Crystal; Space group; Method; Remark; Bulk modulus [GPa]; expt.
Zn4Au2Rh; No. 139; PBEsol; -; 138; -
InAlPSb; P2221; LDA; -; 64; -
NbAg3S4; No. 215; vdW-DF; -; 25; -
Fe; No. 225; r²SCAN; doubtful; 315; Fe (Im-3m): bulk modulus = 167 GPa (298 K)
SnZr2N; No. 166; PET-MAD-S 1.6 (machine-learned potential); -; 127; -
BeKSb; No. 187; PET-MAD-S 1.6+D3(BJ) (machine-learned potential); -; 34; -
Sn2AgTe3; No. 71; PET-MAD-S 1.6 (machine-learned potential); -; 43; -
Y3La; No. 187; HSE06; -; 37; -
Pt5AlSn; P4/mmm; PBEsol; -; 203; -
In5As2P3; R3m; GFN1-xTB (tight binding); -; 61; -
RbCs3TeHI; No. 107; PET-MAD-S 1.6+D3(BJ) (machine-learned potential); -; 12; -
AgY2Cd; No. 225; PET-OMAD-S (machine-learned potential); -; 63; -
PdSc5; No. 12; PET-MAD-S 1.6 (machine-learned potential); -; 59; -
Zr2TiS3H3Cl3; Cm; MACE-MPA-0+D3(BJ) (machine-learned potential); -; 48; -
In3BSbPAs2; Cm; PET-MAD-S 1.6 (machine-learned potential); -; 61; -
TlCaSeBr; No. 160; LDA; -; 28; -